We ran r²SCAN+rVV10 with HSE06 band edges + a polaron self-interaction correction on the F interstitial in h-boron nitride [P6_3/mmc] (growth conditions chosen to minimise the dopant's formation energy, F chemical potential -3.43 eV referenced to the element) (remark: a lower state may be missing; not checked against measurements) and found that its formation energy at the VBM for charge state 0 is 3.14 eV.
When a Mn dopant on a C site in 4H-silicon carbide [P6_3mc] (2a site, 4-fold coordinated by Si, average neighbour distance 1.89 Å, at the chemical potentials giving the lowest formation energy, μ_Mn = -0.66 eV and μ_C = -0.46 eV referenced to the elements) is calculated with r²SCAN with HSE06 band edges (remark: not checked against measurements), the formation energy at the VBM for charge state +2 is 2.86 eV, the formation energy at the VBM for charge state +1 is 4.21 eV, the formation energy at the VBM for charge state 0 is 6.27 eV, the formation energy at the VBM for charge state -1 is 8.95 eV and the energy of defect formation with the Fermi level at the gap centre is 5.78 eV.